r²SCAN gives Zr4RuRh (P4/mmm) a DOS near EF (about ±0.2 eV) of 0.741 states/eV per atom. PET-MAD-S 1.6 (machine-learned potential) predicts that Si substituting for As in Ba2As (Pnma) (1 in 8) has a substitution energy of 1.6 eV. vdW-DF3-opt1 predicts that a (010)-cut slab of CuGeSiP3 (about 8 Å thick (on the ordered crystal's own axes), with As for the outermost P) has an ionisation energy of 5.2 eV. r²SCAN gives a neutral vacancy on the lanthanum sublattice (VLa) (next to 14 Ga and 2 Mg) in monoclinic Mg2La3Ga9 (C2/m) (28-atom cell) a DOS near EF (about ±0.4 eV) of 0.365 states/eV per atom. optB86b-vdW gives tetragonal ScAlN2 (P-4m2) a calculated bandgap energy of 2.1 eV. LDA gives tungsten at the zirconium position (WZr) in Ruddlesden-Popper Ba2ZrO4 (I4/mmm) (1 in 5) (remark: doubtful: it includes the strain energy of another functional's geometry) a substitution energy of 4.9 eV. r²SCAN gives orthorhombic Pt6CoAl2 (Fmmm) a calculated bandgap energy of 0.0 eV. r²SCAN predicts that the cubic Ti2CrCo (110) surface (Fm-3m) (8.4 Å film) (remark: doubtful) has a WF of 4.4 eV. PBEsol+DMFT gives monoclinic VSn2TaSe8 (P2/m) a calculated bandgap energy of 0.0 eV. PBEsol predicts that a neutral O vacancy (4-fold site) in BaTi4O6 (P4/mmm) (33-atom cell, from the pure elements) has an E_f of 6.8 eV. r²SCAN predicts that the tetragonal MoFeRhNi (100) surface (I-4m2) (3.6 Å film) (remark: doubtful) has a net spin moment of 0.7 Bohr magnetons per atom. PBEsol predicts that a neutral vacancy on the titanium sublattice (VTi) in trigonal Ta2TiC3 (P-3m1) (48-atom cell) has a DOS near EF (about ±0.4 eV) of 0.283 states/eV per atom.